First-principles data

According to r²SCAN+rVV10, CsLaGeTe4 (P21) has an electron mass in the lightest direction of 0.33 mₑ, an electron mass in the heaviest direction of 1.93 mₑ, a density-of-states mass of the electrons of 1.28 mₑ, an electrons' distance to the next band at their edge of 0.69 eV, an electrons' least distance to the next band, among the states near their edge of 0.28 eV and a hole mass in the lightest direction of 0.24 mₑ.
According to DFT-r2SCAN, Dy3Hg2ZnSn2 (Cmcm) (remark: 4f moments left out) has a magnetic moment of 0.0 μB/atom.
According to r²SCAN+rVV10, TiP2S6 (Fdd2) has a formation energy of -0.7 eV/atom.
According to DFT-r2SCAN, cubic YOF (F-43m) has a magnetic moment of 0.0 μB/atom.
At the DFT-r2SCAN level, Li2CuSn2 (I4_1/amd) shows a phonon-limited resistivity at 300 K along the best direction of 11.45 μΩ cm, a ratio of the highest to the lowest resistivity by direction of 1.27, a phonon-limited resistivity at 77 K by Ziman's formula in r2SCAN of 1.90 μΩ cm, a rise of the phonon-limited resistivity with temperature at 300 K in r2SCAN of 0.37 % per K, a Drude lifetime of the electrons at 300 K in r2SCAN of 15.4 fs and a plasma energy in r2SCAN of 5.07 eV.
According to r²SCAN+D4, ZnSb2O3Cl2 (Pnma) has a magnetic moment of 0.0 μB/atom.
At the r²SCAN+rVV10 level, CsNaO (Pnma) shows a bulk modulus of 13 GPa.
At the DD-r²SCANH with spin-orbit coupling level, Pb3O(BO3)F (Pbcm) shows a computed band gap of 3.8 eV.